Relaxed structures from a DFT study of the reaction C8H17S* + H2 → OctSH + H* at a full inhibitor layer of 1-octanethiol (bound by OctSH → C8H17S* + ½ H2; 5.9 per nm²) on bare Mo(110)

They can include metastable forms and reference structures, such as a clean host or a free molecule. Learned potentials proposed many of the starting structures, and made any amorphous part.

A slab (C72H155Mo88S9), relaxed in r2SCAN+rVV10 with the first 44 atoms held:
324
Lattice="12.9631 0 0 -6.1003 11.8623 0 0 0 35" pbc="T T F"
Mo 6.482 0 6
Mo 9.15 0.539 6
Mo 11.819 1.078 6
Mo 1.525 1.618 6
Mo 4.194 2.157 6
Mo 6.863 2.696 6
Mo 9.532 3.235 6
Mo -0.762 3.774 6
Mo 1.906 4.314 6
Mo 4.575 4.853 6
Mo 7.244 5.392 6
Mo -3.05 5.931 6
Mo -0.381 6.47 6
Mo 2.288 7.01 6
Mo 4.957 7.549 6
Mo 7.625 8.088 6
Mo -2.669 8.627 6
Mo 0 9.166 6
Mo 2.669 9.706 6
Mo 5.338 10.245 6
Mo -4.957 10.784 6
Mo -2.288 11.323 6
Mo 0 0 8.223
Mo 2.669 0.539 8.223
Mo 5.338 1.078 8.223
Mo 8.007 1.618 8.223
Mo 10.676 2.157 8.223
Mo 0.381 2.696 8.223
Mo 3.05 3.235 8.223
Mo 5.719 3.774 8.223
Mo 8.388 4.314 8.223
Mo -1.906 4.853 8.223
Mo 0.763 5.392 8.223
Mo 3.431 5.931 8.223
Mo 6.1 6.47 8.223
Mo 8.769 7.01 8.223
Mo -1.525 7.549 8.223
Mo 1.144 8.088 8.223
Mo 3.813 8.627 8.223
Mo 6.482 9.166 8.223
Mo -3.813 9.706 8.223
Mo -1.144 10.245 8.223
Mo 1.525 10.784 8.223
Mo 4.194 11.323 8.223
Mo 11.805 1.091 10.423
Mo 1.54 1.597 10.437
Mo 6.84 2.711 10.427
Mo 9.55 3.22 10.439
Mo 1.883 4.338 10.438
Mo 9.892 5.963 10.44
Mo 4.942 7.575 10.431
Mo 2.652 9.717 10.444
Mo 5.349 10.235 10.449
Mo -2.302 11.328 10.429
Mo 0.391 11.847 10.447
Mo 9.159 0.541 10.456
Mo 4.19 2.155 10.454
Mo -0.771 3.777 10.46
Mo 4.583 4.851 10.472
Mo 7.231 5.396 10.458
Mo -0.392 6.469 10.452
Mo 2.281 7.003 10.462
Mo 7.607 8.092 10.459
Mo -2.669 8.615 10.462
Mo 0.012 9.16 10.47
Mo -4.943 10.78 10.463
Mo 5.354 1.04 12.561
Mo 8.015 1.609 12.564
Mo 0.389 2.657 12.571
Mo 3.034 3.208 12.561
Mo 8.392 4.281 12.553
Mo -1.881 4.82 12.588
Mo 3.422 5.952 12.645
Mo 6.113 6.449 12.604
Mo 1.145 8.088 12.601
Mo 3.847 8.597 12.61
Mo -3.795 9.692 12.591
Mo -1.119 10.22 12.587
Mo 4.228 11.304 12.565
Mo -6.077 11.85 12.571
Mo 5.675 3.73 12.735
Mo 0.8 5.383 12.696
Mo 8.824 6.986 12.678
Mo -1.532 7.533 12.682
Mo 6.488 9.149 12.705
Mo 1.551 10.792 12.722
Mo 2.685 0.538 12.753
Mo 10.658 2.122 12.772
S 9.291 0.72 14.412
S 4.179 2.178 14.401
S -0.959 3.536 14.394
S 7.021 5.095 14.363
S -4.773 11.125 14.449
S 0.232 9.652 14.496
S 5.163 8.28 14.626
S 2.202 5.411 14.712
S -2.767 6.875 14.708
H 6.946 2.347 15.053
H 2.43 7.695 15.558
H -2.542 9.129 15.616
H 6.997 2.715 15.701
H 5.404 10.47 15.655
H 0.272 11.694 15.746
H 1.383 1.177 15.855
H 9.163 2.435 16.025
H 4.38 3.866 16.03
H -0.976 5.203 16.038
C 2.112 6.746 15.997
C -2.85 8.168 16.035
C 5.103 9.493 16.041
C 1.195 0.127 16.099
C 6.959 5.633 16.135
H 7.153 6.704 16.057
C 0.122 10.659 16.067
C 9.178 1.351 16.16
C 4.062 2.829 16.154
C -1.055 4.12 16.152
H 1.061 6.832 16.291
H -3.9 8.243 16.333
H 4.052 9.545 16.339
H 0.144 0.026 16.382
H 2.99 2.848 16.364
H 5.919 5.506 16.446
H -0.917 10.551 16.391
H 8.192 1.042 16.51
H 10.891 3.894 16.483
H 11.239 1.131 16.731
H 0.982 3.694 16.656
H 8.936 4.995 16.669
H 4.032 6.288 16.805
H -0.928 7.694 16.846
H 7.023 8.963 16.825
H 2.115 10.343 16.789
H -2.953 11.481 16.818
H 5.866 1.94 16.936
C 10.243 0.935 17.144
C -0.008 3.601 17.115
C 7.93 4.989 17.103
C 2.994 6.318 17.158
C -1.972 7.708 17.185
C 5.983 8.996 17.173
C 1.086 10.231 17.151
C -3.987 11.472 17.182
C 4.844 2.143 17.257
H -0.168 2.54 17.336
H 7.661 3.944 17.298
H 4.082 11.723 17.339
H 2.737 5.29 17.442
H -2.225 6.668 17.43
H 5.706 7.962 17.412
H 0.949 9.165 17.364
H -4.226 10.428 17.41
H 4.403 1.176 17.507
H 3.209 8.228 18.144
H 7.162 0.239 18.228
H 2.253 1.497 18.214
H 10.197 2.785 18.247
H 5.217 4.048 18.184
H 0.178 5.468 18.162
H 8.209 6.82 18.19
H -1.833 9.59 18.232
H 6.195 10.865 18.232
C 1.991 0.458 18.447
C 10.04 1.717 18.443
C -0.07 4.426 18.401
C 7.909 5.787 18.406
C 2.905 7.204 18.393
C -2.093 8.548 18.447
C 5.893 9.833 18.443
C 0.893 11.038 18.433
C 4.873 3.05 18.487
H 1.859 7.27 18.721
H 0.939 0.483 18.759
H 8.989 1.627 18.751
H -1.106 4.445 18.764
H 6.874 5.85 18.767
H -3.141 8.562 18.775
H 4.845 9.886 18.766
H -0.154 10.962 18.753
H 3.851 3.193 18.859
H 1.871 3.914 19.181
H 9.826 5.189 19.189
H 4.805 6.617 19.215
H 2.843 10.635 19.247
H 11.977 1.306 19.287
H 6.792 2.474 19.268
H -0.173 8.013 19.254
H 7.785 9.221 19.266
H -2.211 11.772 19.306
C 0.829 3.939 19.527
C 8.783 5.241 19.526
C 3.758 6.679 19.542
C 10.926 1.281 19.599
C 5.755 2.551 19.621
C -1.221 8.025 19.582
C 6.736 9.281 19.586
C 1.796 10.593 19.576
C -3.262 11.829 19.614
H 0.572 2.906 19.787
H 8.487 4.211 19.763
H 3.458 5.649 19.774
H -1.482 6.979 19.788
H 6.43 8.25 19.802
H 1.597 9.54 19.808
H 10.711 0.237 19.852
H 5.458 1.535 19.909
H -3.553 10.804 19.872
H 5.992 4.481 20.543
H 1.005 5.848 20.504
H 8.975 7.134 20.525
H 7.962 0.618 20.608
H 3.012 1.88 20.584
H 10.993 3.192 20.586
H 3.969 8.558 20.57
H -1.084 9.887 20.648
H 6.938 11.151 20.629
C 2.722 0.855 20.845
C 10.748 2.152 20.835
C 5.695 3.465 20.837
C 0.724 4.819 20.765
C 8.692 6.105 20.778
C 3.67 7.528 20.801
C 1.632 11.432 20.835
C -1.341 8.842 20.859
C 6.641 10.119 20.853
H 1.669 0.913 21.149
H 9.688 2.156 21.124
H -0.327 4.869 21.079
H 7.642 6.158 21.098
H 2.62 7.588 21.12
H 0.578 11.42 21.143
H 4.651 3.547 21.169
H -2.391 8.854 21.18
H 5.59 10.175 21.168
H 2.624 4.305 21.635
H -2.367 5.593 21.638
H 5.565 6.957 21.645
H 4.612 0.327 21.729
H -0.316 1.687 21.729
H 7.603 2.959 21.693
H 0.577 8.328 21.682
H -4.43 9.55 21.701
H 3.55 10.966 21.689
C 1.57 4.348 21.939
C 9.543 5.623 21.944
C 3.556 0.381 22.027
C 11.589 1.705 22.022
C 6.552 3.005 22.007
C 4.512 7.005 21.956
C -0.474 8.331 22
C 7.48 9.596 22.009
C 2.496 10.966 21.998
H 1.293 3.319 22.203
H 9.274 4.591 22.197
H 4.223 5.971 22.184
H -0.725 7.285 22.213
H 7.192 8.563 22.237
H 2.256 9.923 22.239
H 11.335 0.67 22.284
H 6.277 1.98 22.282
H -2.831 11.218 22.293
H 6.679 4.937 22.932
H 1.691 6.271 22.885
H -3.324 7.54 22.905
H 8.667 1.005 22.992
H 3.691 2.306 22.968
H -1.302 3.629 22.969
H 4.653 8.894 22.964
H -0.395 10.209 23.036
H -5.343 11.486 23.018
C 3.427 1.28 23.249
C 11.424 2.596 23.245
C 6.428 3.911 23.224
C 1.436 5.242 23.164
C 9.403 6.506 23.178
C 4.396 7.858 23.212
C 2.341 11.826 23.245
C -0.612 9.161 23.27
C 7.361 10.45 23.265
H 10.369 2.599 23.546
H 5.379 3.939 23.54
H 0.384 5.268 23.472
H 8.352 6.513 23.493
H 3.347 7.879 23.532
H 2.375 1.315 23.557
H -1.658 9.138 23.599
H 6.312 10.472 23.583
H 1.291 11.814 23.56
H 5.343 0.804 24.142
H 0.382 2.169 24.147
H 8.354 3.453 24.103
H 3.353 4.769 24.053
H -1.629 6.07 24.057
H 6.32 7.346 24.065
H 1.339 8.716 24.099
H -3.677 9.948 24.123
H 4.278 11.39 24.112
C 2.299 4.8 24.337
C -2.684 6.072 24.344
C 4.286 0.833 24.423
C -0.675 2.169 24.423
C 7.301 3.48 24.393
C 5.268 7.374 24.361
C 0.289 8.691 24.402
C -4.731 9.964 24.414
C 3.224 11.377 24.401
H 7.031 2.479 24.739
H 2.022 3.8 24.678
H 10.028 5.062 24.675
H 4.99 6.364 24.672
H 0.057 7.664 24.693
H 7.961 8.95 24.715
H 2.982 10.358 24.712
H 12.036 1.158 24.752
H -2.092 11.692 24.757
H 7.208 4.165 25.238
H 2.204 5.482 25.185
H -2.793 6.743 25.199
H 5.186 8.028 25.232
H 9.211 0.167 25.27
H 4.188 1.51 25.274
H -0.795 2.84 25.275
H 0.185 9.322 25.287
H -4.823 10.611 25.289

A slab (C72H155Mo88S9), relaxed in r2SCAN+rVV10 with the first 44 atoms held:
324
Lattice="12.9631 0 0 -6.1003 11.8623 0 0 0 35" pbc="T T F"
Mo 6.482 0 6
Mo 9.15 0.539 6
Mo 11.819 1.078 6
Mo 1.525 1.618 6
Mo 4.194 2.157 6
Mo 6.863 2.696 6
Mo 9.532 3.235 6
Mo -0.762 3.774 6
Mo 1.906 4.314 6
Mo 4.575 4.853 6
Mo 7.244 5.392 6
Mo -3.05 5.931 6
Mo -0.381 6.47 6
Mo 2.288 7.01 6
Mo 4.957 7.549 6
Mo 7.625 8.088 6
Mo -2.669 8.627 6
Mo 0 9.166 6
Mo 2.669 9.706 6
Mo 5.338 10.245 6
Mo -4.957 10.784 6
Mo -2.288 11.323 6
Mo 0 0 8.223
Mo 2.669 0.539 8.223
Mo 5.338 1.078 8.223
Mo 8.007 1.618 8.223
Mo 10.676 2.157 8.223
Mo 0.381 2.696 8.223
Mo 3.05 3.235 8.223
Mo 5.719 3.774 8.223
Mo 8.388 4.314 8.223
Mo -1.906 4.853 8.223
Mo 0.763 5.392 8.223
Mo 3.431 5.931 8.223
Mo 6.1 6.47 8.223
Mo 8.769 7.01 8.223
Mo -1.525 7.549 8.223
Mo 1.144 8.088 8.223
Mo 3.813 8.627 8.223
Mo 6.482 9.166 8.223
Mo -3.813 9.706 8.223
Mo -1.144 10.245 8.223
Mo 1.525 10.784 8.223
Mo 4.194 11.323 8.223
Mo 11.804 1.089 10.427
Mo 1.538 1.595 10.434
Mo 4.193 2.155 10.45
Mo 6.84 2.715 10.423
Mo 9.546 3.22 10.439
Mo 1.883 4.341 10.436
Mo 9.886 5.961 10.436
Mo 4.947 7.573 10.438
Mo 2.653 9.714 10.446
Mo -2.302 11.328 10.429
Mo 0.394 11.843 10.443
Mo 9.158 0.538 10.453
Mo -0.774 3.779 10.451
Mo 4.582 4.854 10.473
Mo 7.229 5.394 10.468
Mo -0.39 6.467 10.455
Mo 2.283 7.002 10.465
Mo 7.605 8.096 10.456
Mo -2.665 8.614 10.456
Mo 0.014 9.159 10.471
Mo 5.348 10.238 10.457
Mo -4.943 10.782 10.467
Mo 3.029 3.211 12.546
Mo 5.368 1.034 12.559
Mo 8.011 1.613 12.555
Mo 0.386 2.654 12.552
Mo 8.385 4.283 12.576
Mo -1.909 4.832 12.571
Mo 3.422 5.952 12.645
Mo 6.129 6.435 12.62
Mo 1.147 8.084 12.599
Mo 3.856 8.594 12.618
Mo -3.79 9.696 12.594
Mo -1.118 10.216 12.585
Mo 4.224 11.309 12.563
Mo -6.066 11.85 12.585
Mo 10.655 2.135 12.748
Mo 0.79 5.368 12.706
Mo 8.826 7 12.666
Mo -1.532 7.537 12.684
Mo 6.488 9.144 12.708
Mo 1.556 10.792 12.736
Mo 2.699 0.552 12.754
Mo 5.666 3.708 12.762
S 9.194 0.688 14.418
S 4.206 2.203 14.373
S -0.9 3.628 14.358
S 6.962 5.021 14.395
S -4.706 11.115 14.446
S 0.226 9.617 14.485
S 5.17 8.3 14.643
S 2.215 5.427 14.718
S -2.782 6.849 14.698
H 11.97 0.893 15.071
H 2.463 7.707 15.564
H -2.553 9.083 15.647
H 11.986 1.214 15.747
H 5.372 10.508 15.655
H 0.347 11.62 15.781
H 9.356 2.487 15.943
H 1.252 1.049 15.976
H -0.784 5.268 16.025
C 2.128 6.763 16
C -2.868 8.117 16.049
C 5.08 9.529 16.042
C 9.027 1.461 16.126
C 3.983 2.695 16.149
H 3.841 3.776 16.082
C -0.975 4.198 16.124
C 0.108 10.595 16.075
C 6.805 5.464 16.184
H 6.771 6.554 16.154
C -4.814 11.834 16.159
H 7.949 1.483 16.309
H 1.075 6.865 16.284
H -3.921 8.189 16.34
H 4.026 9.575 16.332
H -0.951 10.553 16.344
H -2.02 4.077 16.424
H 3.03 2.255 16.452
H 5.824 5.104 16.499
H -5.795 11.527 16.524
H 8.886 5.16 16.617
H 6.063 2.632 16.667
H 0.996 3.566 16.692
H 4.033 6.281 16.831
H -2.756 11.722 16.784
H -0.956 7.598 16.855
H 7.003 9.05 16.858
H 2.029 10.073 16.864
H 10.81 0.61 16.975
C 5.102 2.329 17.098
C -0.016 3.571 17.115
C 7.916 4.983 17.097
H 5.148 1.244 17.241
C 2.991 6.325 17.171
C -1.998 7.635 17.198
C 5.954 9.05 17.186
C 0.986 10.091 17.198
C -3.752 11.469 17.166
C 9.784 0.824 17.275
H -0.29 2.531 17.327
H 7.835 3.905 17.272
H -3.761 10.392 17.347
H -2.272 6.6 17.44
H 5.706 8.005 17.412
H 0.724 9.056 17.44
H 2.715 5.3 17.453
H 3.241 11.725 17.543
H 7.222 0.134 18.201
H 10.145 2.747 18.173
H 0.25 5.426 18.164
H 8.018 6.81 18.22
H 3.194 8.235 18.158
H -1.789 9.507 18.249
H 2.12 1.438 18.282
H 4.92 4.116 18.283
H 6.024 10.921 18.264
C 4.882 3.031 18.439
C -0.049 4.397 18.4
C 7.832 5.747 18.419
C 2.896 7.21 18.406
C 0.85 10.962 18.446
C 2.071 0.358 18.469
C 9.804 1.753 18.487
C -2.094 8.476 18.462
C 5.813 9.865 18.464
H 1.849 7.27 18.732
H -0.205 10.996 18.747
H 1.036 0.162 18.778
H 3.864 2.82 18.789
H -1.087 4.465 18.752
H 6.803 5.692 18.797
H -3.143 8.531 18.782
H 4.769 9.832 18.801
H 8.781 1.893 18.858
H 6.891 2.797 19.174
H 1.864 3.822 19.209
H 9.811 5.298 19.151
H 4.8 6.654 19.237
H 7.765 9.423 19.25
H 4.043 0.149 19.302
H 11.726 1.187 19.269
H -0.203 7.869 19.289
H 2.74 10.419 19.32
C 5.866 2.647 19.534
C 0.818 3.877 19.538
C 8.775 5.269 19.514
C 10.689 1.262 19.625
C 3.749 6.69 19.556
C -1.251 7.929 19.608
C 6.72 9.368 19.583
C 1.687 10.482 19.624
C -3.098 11.858 19.615
H 5.775 1.577 19.753
H 0.523 2.85 19.792
H 8.567 4.22 19.751
H 3.468 5.651 19.776
H -1.555 6.897 19.824
H 6.519 8.306 19.77
H -3.194 10.79 19.836
H 10.395 0.246 19.913
H 1.394 9.46 19.889
H 0.999 5.789 20.505
H 8.888 7.158 20.54
H 7.963 0.54 20.581
H 10.933 3.188 20.554
H 5.799 4.518 20.592
H 3.895 8.564 20.6
H -1.059 9.801 20.648
H 2.854 1.87 20.663
H 6.744 11.216 20.682
C 10.636 2.172 20.844
C 5.655 3.452 20.809
C 0.716 4.763 20.773
C 8.649 6.113 20.777
C 3.635 7.523 20.824
C 1.573 11.379 20.849
C 2.735 0.801 20.879
C -1.349 8.768 20.874
C 6.562 10.152 20.877
H 4.609 3.351 21.128
H -0.336 4.818 21.085
H 7.598 6.114 21.097
H 2.585 7.542 21.147
H 1.686 0.672 21.176
H 9.595 2.252 21.182
H -2.4 8.816 21.191
H 5.519 10.087 21.213
H 0.521 11.438 21.157
H 7.612 3.112 21.635
H -2.391 5.647 21.627
H 4.687 0.525 21.734
H -0.413 1.659 21.686
H 2.616 4.271 21.653
H 5.555 7.033 21.657
H 0.55 8.22 21.717
H -4.44 9.764 21.669
H 3.467 10.859 21.725
C 9.518 5.646 21.936
C 3.638 0.415 22.041
C 11.5 1.705 22.006
C 6.565 3.043 21.959
C 1.56 4.301 21.952
C 4.502 7.022 21.97
C -0.502 8.251 22.027
C 7.478 9.682 21.998
C 2.414 10.911 22.029
H 6.397 1.988 22.204
H 1.292 3.271 22.217
H 9.28 4.604 22.179
H 4.263 5.972 22.181
H 7.307 8.616 22.19
H 11.224 0.678 22.278
H -0.777 7.214 22.252
H 2.132 9.886 22.299
H -2.596 11.213 22.27
H -1.329 3.632 22.942
H 6.533 4.947 22.947
H 1.639 6.231 22.888
H -3.388 7.552 22.922
H 8.648 0.975 22.967
H 4.53 8.902 23.005
H -0.388 10.14 23.041
H 3.519 2.303 23.055
H -5.533 11.537 23.076
C 11.385 2.604 23.229
C 6.369 3.895 23.205
C 1.409 5.199 23.174
C 9.357 6.51 23.181
C 4.347 7.848 23.24
C 3.397 1.242 23.297
C -0.63 9.099 23.286
C 7.296 10.471 23.288
C 2.29 11.811 23.251
H 5.323 3.823 23.526
H 0.358 5.202 23.485
H 8.306 6.492 23.492
H 2.353 1.122 23.61
H 10.338 2.629 23.555
H 3.304 7.792 23.575
H -1.678 9.102 23.61
H 6.26 10.361 23.631
H 1.241 11.841 23.568
H 0.356 2.147 24.092
H 8.332 3.567 24.057
H 3.342 4.794 24.064
H -1.67 6.084 24.057
H 6.316 7.473 24.06
H 1.306 8.629 24.136
H -3.676 10.163 24.08
H 4.216 11.344 24.126
H 5.368 0.995 24.156
C 2.286 4.787 24.347
C -2.725 6.076 24.343
C 4.322 0.87 24.446
C -0.696 2.168 24.39
C 7.284 3.504 24.357
C 5.269 7.409 24.368
C 0.254 8.625 24.431
C -4.715 10.046 24.397
C 3.163 11.369 24.417
H 12.003 1.165 24.733
H 7.098 2.477 24.68
H 2.043 3.779 24.689
H 9.996 5.062 24.669
H 5.075 6.374 24.66
H 0.002 7.605 24.731
H 8.102 8.997 24.664
H -1.914 11.688 24.742
H 2.893 10.365 24.754
H -0.785 2.848 25.24
H 7.146 4.157 25.221
H 2.167 5.467 25.194
H -2.839 6.74 25.203
H 9.17 0.184 25.269
H 4.145 1.493 25.325
H 5.146 8.036 25.254
H 0.154 9.267 25.308
H -4.855 10.645 25.299

A slab (C72H153Mo88S9), relaxed in r2SCAN+rVV10 with the first 44 atoms held:
322
Lattice="12.9631 0 0 -6.1003 11.8623 0 0 0 35" pbc="T T F"
Mo 6.482 0 6
Mo 9.15 0.539 6
Mo 11.819 1.078 6
Mo 1.525 1.618 6
Mo 4.194 2.157 6
Mo 6.863 2.696 6
Mo 9.532 3.235 6
Mo -0.762 3.774 6
Mo 1.906 4.314 6
Mo 4.575 4.853 6
Mo 7.244 5.392 6
Mo -3.05 5.931 6
Mo -0.381 6.47 6
Mo 2.288 7.01 6
Mo 4.957 7.549 6
Mo 7.625 8.088 6
Mo -2.669 8.627 6
Mo 0 9.166 6
Mo 2.669 9.706 6
Mo 5.338 10.245 6
Mo -4.957 10.784 6
Mo -2.288 11.323 6
Mo 0 0 8.223
Mo 2.669 0.539 8.223
Mo 5.338 1.078 8.223
Mo 8.007 1.618 8.223
Mo 10.676 2.157 8.223
Mo 0.381 2.696 8.223
Mo 3.05 3.235 8.223
Mo 5.719 3.774 8.223
Mo 8.388 4.314 8.223
Mo -1.906 4.853 8.223
Mo 0.763 5.392 8.223
Mo 3.431 5.931 8.223
Mo 6.1 6.47 8.223
Mo 8.769 7.01 8.223
Mo -1.525 7.549 8.223
Mo 1.144 8.088 8.223
Mo 3.813 8.627 8.223
Mo 6.482 9.166 8.223
Mo -3.813 9.706 8.223
Mo -1.144 10.245 8.223
Mo 1.525 10.784 8.223
Mo 4.194 11.323 8.223
Mo 11.804 1.091 10.423
Mo 1.538 1.597 10.434
Mo 6.839 2.714 10.422
Mo 9.548 3.221 10.44
Mo 1.882 4.337 10.437
Mo 9.89 5.961 10.441
Mo 4.946 7.572 10.437
Mo 2.654 9.715 10.443
Mo -2.302 11.328 10.428
Mo 0.391 11.844 10.443
Mo 9.16 0.54 10.452
Mo 4.193 2.157 10.452
Mo -0.772 3.777 10.46
Mo 4.584 4.854 10.475
Mo 7.231 5.393 10.468
Mo -0.392 6.469 10.452
Mo 2.283 7.003 10.463
Mo 7.605 8.092 10.458
Mo -2.67 8.615 10.461
Mo 0.013 9.159 10.469
Mo 5.347 10.236 10.451
Mo -4.944 10.78 10.462
Mo 5.359 1.035 12.561
Mo 8.006 1.61 12.55
Mo 0.385 2.657 12.571
Mo 3.024 3.209 12.553
Mo 8.389 4.283 12.571
Mo -1.884 4.824 12.588
Mo 3.424 5.95 12.645
Mo 6.123 6.436 12.626
Mo 1.148 8.086 12.598
Mo 3.852 8.594 12.611
Mo -3.796 9.697 12.591
Mo -1.12 10.218 12.583
Mo 4.227 11.307 12.563
Mo -6.077 11.851 12.571
Mo 2.688 0.541 12.739
Mo 0.797 5.386 12.694
Mo 8.828 6.995 12.673
Mo -1.532 7.534 12.684
Mo 6.49 9.146 12.698
Mo 1.553 10.794 12.722
Mo 10.648 2.121 12.769
Mo 5.672 3.711 12.759
S 9.241 0.737 14.403
S 4.236 2.244 14.379
S -0.959 3.542 14.39
S 6.993 5.034 14.397
S 0.23 9.646 14.487
S -4.76 11.155 14.45
S 5.172 8.301 14.63
S 2.195 5.434 14.715
S -2.78 6.886 14.71
H 2.435 7.725 15.537
H -2.56 9.15 15.598
H 5.393 10.516 15.613
H 0.255 11.69 15.727
H 1.33 1.238 15.813
H 9.09 2.543 15.918
H 4.11 3.922 16.02
H -0.896 5.239 16.002
H 7.097 6.693 16.044
C 2.124 6.78 15.989
C -2.851 8.188 16.029
C 5.119 9.54 16.021
C 1.224 0.184 16.085
C 9.07 1.466 16.109
C 4.094 2.837 16.132
C -1.018 4.162 16.137
C 0.126 10.655 16.057
C 6.941 5.618 16.152
H 1.077 6.869 16.298
H -3.896 8.254 16.347
H 4.073 9.577 16.34
H 0.196 0.021 16.42
H 8.065 1.194 16.439
H 3.087 2.555 16.45
H -0.906 10.53 16.397
H -2.041 3.984 16.479
H 5.914 5.46 16.489
H 1.007 3.672 16.639
H 8.952 5.067 16.646
H 11.12 1.198 16.68
H 6.145 2.498 16.663
H 2.134 10.368 16.742
H -2.859 11.723 16.735
H 4.056 6.337 16.771
H -0.908 7.75 16.811
H 7.066 9.083 16.785
C 10.123 1.043 17.11
C 5.15 2.355 17.101
C 0.015 3.619 17.102
C 7.957 5.025 17.105
C 3.023 6.365 17.14
C 6.028 9.08 17.145
C 1.114 10.249 17.126
C -3.876 11.607 17.13
C -1.947 7.747 17.167
H 5.037 1.283 17.292
H -0.181 2.567 17.336
H 7.734 3.974 17.313
H -4.008 10.541 17.344
H 3.932 11.833 17.316
H 2.773 5.338 17.437
H -2.177 6.704 17.418
H 5.792 8.039 17.392
H 0.991 9.184 17.354
H 0.242 5.499 18.12
H 3.242 8.283 18.11
H 7.208 0.268 18.185
H 2.251 1.614 18.205
H 10.15 2.9 18.202
H 5.223 4.203 18.201
H 8.208 6.877 18.165
H -1.817 9.633 18.211
H 6.173 10.962 18.195
C 2.064 0.554 18.415
C 9.978 1.837 18.408
C 5.026 3.143 18.405
C -0.017 4.463 18.376
C 7.938 5.839 18.399
C 2.949 7.259 18.37
C -2.063 8.588 18.429
C 5.92 9.918 18.412
C 0.937 11.069 18.403
H 1.018 0.499 18.745
H 3.984 3.1 18.749
H 1.907 7.32 18.714
H 4.875 9.926 18.749
H -0.107 10.998 18.733
H 8.939 1.767 18.754
H -1.048 4.501 18.753
H 6.908 5.88 18.779
H -3.107 8.59 18.768
H 1.931 3.957 19.147
H 4.01 0.114 19.225
H 11.94 1.406 19.187
H 6.975 2.68 19.199
H 9.884 5.305 19.159
H 4.867 6.705 19.172
H -0.128 8.08 19.218
H 7.849 9.391 19.205
H 2.891 10.672 19.209
C 10.899 1.385 19.533
C 5.93 2.674 19.535
C 0.892 3.983 19.499
C 8.844 5.328 19.511
C 3.822 6.748 19.509
C 6.803 9.402 19.54
C 1.847 10.632 19.543
C 2.963 0.096 19.555
C -1.172 8.079 19.555
H 3.542 5.713 19.744
H 10.685 0.34 19.783
H 5.699 1.632 19.785
H 0.636 2.951 19.767
H 8.583 4.292 19.757
H -1.418 7.03 19.766
H 6.546 8.358 19.756
H 1.649 9.581 19.783
H -3.359 10.913 19.797
H 11.002 3.287 20.533
H 6.038 4.581 20.523
H 1.06 5.901 20.462
H 9.006 7.227 20.508
H 4.012 8.63 20.536
H 8.008 0.664 20.562
H 3.057 1.993 20.567
H -1.052 9.945 20.617
H 6.95 11.271 20.595
C 0.791 4.871 20.732
C 2.813 0.95 20.806
C 10.762 2.246 20.782
C 5.79 3.543 20.777
C 8.745 6.192 20.762
C 3.732 7.595 20.77
C -1.291 8.897 20.832
C 6.69 10.228 20.814
C 1.686 11.479 20.798
H 1.759 0.955 21.114
H 9.711 2.25 21.1
H 4.736 3.558 21.085
H -0.259 4.914 21.053
H 7.697 6.223 21.089
H 2.685 7.637 21.098
H 5.641 10.245 21.138
H 0.635 11.46 21.113
H -2.338 8.894 21.165
H -0.279 1.785 21.632
H 7.701 3.081 21.649
H 2.703 4.392 21.595
H -2.297 5.719 21.608
H 5.645 7.065 21.598
H 0.643 8.418 21.64
H -4.355 9.712 21.638
H 3.615 11.04 21.642
H 4.726 0.476 21.67
C 11.632 1.792 21.946
C 1.649 4.415 21.903
C 9.613 5.724 21.92
C 4.594 7.087 21.917
C 3.671 0.487 21.976
C 6.646 3.093 21.952
C -0.406 8.401 21.966
C 7.558 9.723 21.957
C 2.563 11.026 21.957
H 4.329 6.047 22.144
H 11.39 0.754 22.203
H 6.398 2.057 22.213
H 1.391 3.382 22.167
H 9.369 4.683 22.166
H -0.635 7.35 22.179
H 7.303 8.679 22.18
H 2.338 9.981 22.202
H -2.678 11.311 22.225
H 1.735 6.34 22.849
H 8.709 1.07 22.945
H 3.743 2.399 22.948
H -1.26 3.71 22.907
H 6.705 5.018 22.898
H -3.295 7.634 22.898
H 4.698 8.977 22.93
H -0.355 10.278 23.005
H -5.312 11.608 22.978
C 1.502 5.307 23.129
C 8.504 0.025 23.203
C 3.516 1.36 23.213
C 11.482 2.672 23.179
C 6.486 3.982 23.178
C 9.46 6.592 23.163
C 4.467 7.934 23.177
C -0.549 9.225 23.239
C 7.425 10.564 23.22
H 0.451 5.31 23.442
H 2.466 1.353 23.526
H 10.433 2.663 23.499
H 5.436 3.972 23.492
H 8.413 6.568 23.486
H 3.421 7.928 23.506
H 6.379 10.552 23.549
H 1.356 11.858 23.526
H -1.591 9.18 23.577
H 0.461 2.261 24.045
H 3.434 4.879 24.01
H -1.554 6.195 24.021
H 6.412 7.474 24.013
H 5.452 0.936 24.088
H 8.425 3.583 24.058
H 1.418 8.822 24.05
H -3.592 10.113 24.055
H 4.355 11.491 24.055
C -0.592 2.247 24.338
C 7.371 3.569 24.345
C 2.379 4.883 24.298
C -2.606 6.168 24.317
C 5.362 7.469 24.316
C 4.397 0.925 24.375
C 0.372 8.772 24.362
C -4.642 10.097 24.358
C 3.304 11.458 24.352
H 2.128 3.875 24.637
H 10.134 5.148 24.639
H 5.115 6.45 24.624
H 12.136 1.233 24.668
H 7.136 2.556 24.681
H 0.165 7.739 24.652
H 8.082 9.074 24.656
H 3.084 10.435 24.667
H -1.945 11.771 24.696
H 2.271 5.561 25.148
H 9.285 0.247 25.221
H 4.282 1.586 25.237
H -0.704 2.914 25.196
H 7.251 4.241 25.198
H -2.724 6.826 25.18
H 5.267 8.116 25.191
H -4.743 10.736 25.238
H 0.261 9.398 25.25
